First-principles data

SnAsI in Pnma; r²SCAN; effective hole mass mh* along the direction of smallest mass 0.39 m_e; mh* along the heaviest direction 2.52 m_e; hole density-of-states effective mass 1.63 m_e; vertical energy spacing from the valence band edge to the next band below 0.44 eV; minimum VB1–VB2 splitting over states near the VBM 0.00 eV; magnitude of the exchange splitting of the valence band edge 0.00 eV
Li2SiO3 in Cmc21; a calculation of effective masses (r²SCAN on HSE06's structure, without spin-orbit coupling); effective hole mass mh* along the direction of smallest mass 2.25 m_e; mh* along the heaviest direction 3.67 m_e; vertical energy spacing from the valence band edge to the next band below 0.00 eV; minimum energy separation to the next conduction band for states near the CBM 3.45 eV; minimum VB1–VB2 splitting over states near the VBM 0.00 eV
α-HfNBr; r²SCAN+D4; effective hole mass mh* along the direction of smallest mass 0.36 m_e; vertical energy spacing from the valence band edge to the next band below 0.65 eV; average in-plane hole effective mass 0.43 m_e
Ba2GePoO6 in Fm-3m; a calculation of effective masses (r²SCAN on HSE06's structure, without spin-orbit coupling); effective hole mass mh* along the direction of smallest mass 0.82 m_e; mh* along the heaviest direction 0.82 m_e; vertical energy spacing from the valence band edge to the next band below 0.98 eV; minimum energy separation to the next conduction band for states near the CBM 2.77 eV; minimum VB1–VB2 splitting over states near the VBM 0.88 eV
CuI in C2/m; a calculation of effective masses (r²SCAN on HSE06+D3's structure, without spin-orbit coupling); effective hole mass mh* along the direction of smallest mass 0.35 m_e; mh* along the heaviest direction 2.73 m_e; vertical energy spacing from the valence band edge to the next band below 0.09 eV; minimum energy separation to the next conduction band for states near the CBM 0.50 eV; minimum VB1–VB2 splitting over states near the VBM 0.00 eV [lab value: CuI (γ, F-43m): hole mass = 1.4 m_e]
In3AsSe3 in R3m; a calculation of effective masses (r²SCAN on HSE06+D3's structure, without spin-orbit coupling); effective hole mass mh* along the direction of smallest mass 0.97 m_e; mh* along the heaviest direction 20.33 m_e; vertical energy spacing from the valence band edge to the next band below 0.00 eV; minimum energy separation to the next conduction band for states near the CBM 1.46 eV; minimum VB1–VB2 splitting over states near the VBM 0.00 eV
Ba2BiTaO6 in C2/m; a calculation of effective masses (r²SCAN on HSE06's structure, without spin-orbit coupling); effective hole mass mh* along the direction of smallest mass 0.41 m_e; mh* along the heaviest direction 0.49 m_e; vertical energy spacing from the valence band edge to the next band below 1.71 eV; minimum energy separation to the next conduction band for states near the CBM 0.27 eV; minimum VB1–VB2 splitting over states near the VBM 1.47 eV
In2(CN2)3 in C2/m; a calculation of effective masses (r²SCAN on HSE06's structure, without spin-orbit coupling); effective hole mass mh* along the direction of smallest mass 1.08 m_e; mh* along the heaviest direction 2.79 m_e; vertical energy spacing from the valence band edge to the next band below 0.03 eV; smallest r²SCAN direct gap between the first and second conduction bands near the band edge 1.09 eV; minimum VB1–VB2 splitting over states near the VBM 0.00 eV
Ba2HgWO6 in Fm-3m; a calculation of effective masses (r²SCAN on HSE06's structure, without spin-orbit coupling); effective hole mass mh* along the direction of smallest mass 0.64 m_e; mh* along the heaviest direction 0.64 m_e; vertical energy spacing from the valence band edge to the next band below 0.00 eV; minimum energy separation to the next conduction band for states near the CBM 0.32 eV; minimum VB1–VB2 splitting over states near the VBM 0.00 eV; mean m* of the heavier charge carrier (r²SCAN) 0.64 m_e
SrCaS2 in R-3m; a calculation of effective masses (r²SCAN on HSE06's structure, without spin-orbit coupling); effective hole mass mh* along the direction of smallest mass 0.93 m_e; mh* along the heaviest direction 0.93 m_e; vertical energy spacing from the valence band edge to the next band below 0.02 eV; smallest r²SCAN direct gap between the first and second conduction bands near the band edge 2.72 eV; minimum VB1–VB2 splitting over states near the VBM 0.00 eV
Hg2P3Cl in C2/c; a calculation of effective masses (r²SCAN on HSE06's structure, without spin-orbit coupling); effective hole mass mh* along the direction of smallest mass 0.43 m_e; mh* along the heaviest direction 0.82 m_e; vertical energy spacing from the valence band edge to the next band below 0.54 eV; minimum energy separation to the next conduction band for states near the CBM 0.75 eV; minimum VB1–VB2 splitting over states near the VBM 0.27 eV; mean m* of the heavier charge carrier (r²SCAN) 0.60 m_e
cubic double perovskite Sr2GaSbO6; a calculation of effective masses (r²SCAN on HSE06's structure, without spin-orbit coupling); effective hole mass mh* along the direction of smallest mass 1.80 m_e; mh* along the heaviest direction 1.80 m_e; vertical energy spacing from the valence band edge to the next band below 0.00 eV; minimum energy separation to the next conduction band for states near the CBM 4.01 eV; minimum VB1–VB2 splitting over states near the VBM 0.00 eV
CaIrO3-type Al2O3 in Cmcm; a calculation of effective masses (r²SCAN on HSE06's structure, without spin-orbit coupling); effective hole mass mh* along the direction of smallest mass 0.48 m_e; mh* along the heaviest direction 5.89 m_e; vertical energy spacing from the valence band edge to the next band below 0.82 eV; minimum energy separation to the next conduction band for states near the CBM 2.06 eV; minimum VB1–VB2 splitting over states near the VBM 0.66 eV
Sr2GeO4 in I4/mmm; a calculation of effective masses (r²SCAN on HSE06's structure, without spin-orbit coupling); effective hole mass mh* along the direction of smallest mass 1.00 m_e; mh* along the heaviest direction 2.83 m_e; vertical energy spacing from the valence band edge to the next band below 0.12 eV; minimum energy separation to the next conduction band for states near the CBM 2.07 eV; minimum VB1–VB2 splitting over states near the VBM 0.04 eV
AgCuZrS3 in Pmma; a calculation of effective masses (r²SCAN on HSE06's structure, without spin-orbit coupling); effective hole mass mh* along the direction of smallest mass 0.26 m_e; mh* along the heaviest direction 3.80 m_e; vertical energy spacing from the valence band edge to the next band below 0.39 eV; minimum energy separation to the next conduction band for states near the CBM 0.29 eV; minimum VB1–VB2 splitting over states near the VBM 0.31 eV; abs(Ec↑ − Ec↓) 0.00 eV
chalcopyrite-type ZnSiP2; a calculation of effective masses (r²SCAN on HSE06's structure, without spin-orbit coupling); effective hole mass mh* along the direction of smallest mass 0.41 m_e; mh* along the heaviest direction 0.50 m_e; vertical energy spacing from the valence band edge to the next band below 0.15 eV; minimum energy separation to the next conduction band for states near the CBM 0.40 eV; minimum VB1–VB2 splitting over states near the VBM 0.08 eV; mean m* of the heavier charge carrier (r²SCAN) 0.47 m_e [lab value: hole mass = 0.4 m_e]